With DFT-HSE06, we obtain for Sr₂AgZn in No. 38 a DOS within ~0.2 eV of EF of 0.628 states/eV per atom, an avg. Fermi velocity vF of 4.882 10⁵ m/s, a modulus of rigidity (Hill average) of 9.59 GPa, a Young's modulus E in the Hill approximation of 25.46 GPa, a Poisson's ratio from the Hill-averaged bulk and shear moduli of 0.328 and a longitudinal sound velocity vl (polycrystalline) of 2.915 km s⁻¹.
Calculations on NiAg5 in Cmmm with DFT-r2SCAN yield a theoretical density of 10.28 g cm⁻³, a mean nearest-neighbor separation of 2.776 angstrom, a unit-cell edge length a of 4.054 angstrom, a b lattice parameter of 11.94 angstrom, a lattice parameter c of 3.992 angstrom and a mean distance between the nickel site and the 12 closest atoms of 2.807 angstrom.
With mBEEF, we obtain for Sc2ZrN2 in Immm a mean atomic volume of 14.2 Å³ per atom.
Calculations on Mn2SnSe4 in Cmmm with DFT-r2SCAN yield a magnetization M of 0.00 Bohr magnetons per atom.
With OFR2, we obtain for cubic BaFeO3 in Pm-3m a DOS within ~0.2 eV of EF of 0.228 states/eV per atom, a spin polarization near the Fermi level of -20.71 % and a max. atomic spin moment ms of 2.867 μ_B.
Calculations on Cs2NaHgF6 in Fm-3m (at 4 GPa) with MS2 yield a mean atomic volume of 16.9 Å³ per atom.
With DFT-r2SCAN, we obtain for Ir₃Rh in No. 123 a phonon-induced electrical resistivity parallel to the basal plane at 300 K of 5.596 micro-ohm cm, a c-axis electron-phonon resistivity at 300 K of 5.949 micro-ohm cm, an EPC constant λ of 0.429 and a mean free path of electrons at 300 K of 7.638 nm.
With DFT (LDA), we obtain for Ga₆AlN₇ in No. 119 a CBM effective mass of 0.19 mₑ.
With rigid-ion Morse (force field), we obtain for BaCaTi2O6 in R3 a polycrystalline transverse sound velocity of 3.479 km s⁻¹ and a θD from the mean sound velocity of 485.5 K.
With MACE-MPA-0 (machine-learned potential), we obtain for CsZnAs in No. 187 a lowest ω_opt(Γ) (< 0 if imaginary) of 52.01 cm-1.
With PBEsol+DMFT, we obtain for MnPdPt₂O₆ in No. 65 (remark: not the ground state) a largest persistent d-electron local moment in the paramagnet of 4.851 μ_B and a maximum equal-time d-shell moment of 4.867 μ_B.
Calculations on 2H-vanadium ditelluride with PBEsol+DMFT yield a largest persistent d-electron local moment in the paramagnet of 0.788 μ_B, a maximum equal-time d-shell moment of 2.011 μ_B and an effective mass enhancement of 1.815.
With DFT-PBEsol, we obtain for Ir2Si3 in P63/mmc a formation energy from the elements of -0.58 eV atom⁻¹.
Calculations on gadolinium vanadate in No. 125 with HISS yield a max. atomic spin moment ms of 6.955 μ_B.
Calculations on ReRh₂ in No. 71 with MACE-MPA-0 (machine-learned potential) yield a modulus of rigidity (Hill average) of 169.6 GPa, a Young's modulus E in the Hill approximation of 431.9 GPa, a Poisson's ratio from the Hill-averaged bulk and shear moduli of 0.273, a longitudinal sound velocity vl (polycrystalline) of 5.982 km s⁻¹, a polycrystalline transverse sound velocity of 3.342 km s⁻¹ and a θD from the mean sound velocity of 456.5 K.
Calculations on RhSn₂ in No. 225 with WC (remark: without LO-TO splitting) yield a maximum zone-center phonon frequency (no LO-TO splitting) of 161 cm-1.
With HSE06+D3(BJ), we obtain for AsSbSeTe₂ in No. 12 a formation energy from the elements of -0.11 eV atom⁻¹.
With PET-OMAD-S (machine-learned potential), we obtain for Heusler TiNi₂In a longitudinal sound velocity vl (polycrystalline) of 5.025 km s⁻¹, a polycrystalline transverse sound velocity of 2.264 km s⁻¹ and a θD from the mean sound velocity of 317.1 K.
With rev-vdW-DF2, we obtain for Ca₆Cu₂AuBi₃ in No. 71 a mean atomic volume of 27.1 Å³ per atom.
With PET-OMat-S (machine-learned potential), we obtain for NbMo₅ in No. 65 a compression modulus of 236 GPa.
Calculations on CoNiAg4 in P4/mmm (on the lattice of CoNiCu4) with DFT-PBEsol yield a DOS within ~0.2 eV of EF of 0.622 states/eV per atom, a spin polarization near the Fermi level of -46.31 % and a max. atomic spin moment ms of 1.351 μ_B.
Calculations on InGa₄P₂As₃ in No. 160 with PET-OMat-S (machine-learned potential) yield a mean atomic volume of 23.7 Å³ per atom.
With r²SCAN+rVV10, we obtain for Hf₃PtS₃Se₅ in No. 156 ((0001)-plane biaxial strain: -2%) a unit-cell edge length a of 3.613 angstrom, a lattice parameter c of 23.94 angstrom, a theoretical density of 7.492 g cm⁻³, a mean nearest-neighbor separation of 2.553 angstrom, a shortest Se–neighbor distance in the first coordination shell of 2.481 angstrom and a maximum distance from Se to its first-shell neighbors of 2.654 angstrom.
Calculations on Rb₂NaLiSe₂ in No. 115 with DFT-r2SCAN yield a mean atomic volume of 29.0 Å³ per atom.